DFT results

| Formula | Space group | Case | Method | Remark | Result |
|---|---|---|---|---|---|
| LaYTa2O8 | P2, no. 3 | -2% biaxial strain in the (010) plane | MACE-MPA-0 (machine-learned potential) | - | strain energy Es 9.698 meV per atom; direction-averaged in-plane stress σip (positive for tension) -5.873 GPa |
| β-tridymite SiO2 | - | +0.8% biaxial strain in the (10-10) plane | GLLB-SC | doubtful | hole conductivity effective mass (directional harmonic mean) 1.644 m_e |